DFT results

Cu-Sn-Au-Bi compound CuSn4AuBi4 (C2, monoclinic), (001)-plane biaxial strain: +2.4%; PBE+D3(BJ); density of states N(E) averaged over approximately E_F ± 0.2 eV: 0.549 states/eV per atom
silicon carbide (R3m, rhombohedral); GFN1-xTB (tight binding); density of states N(E) averaged over approximately E_F ± 0.2 eV: 0.142 states/eV per atom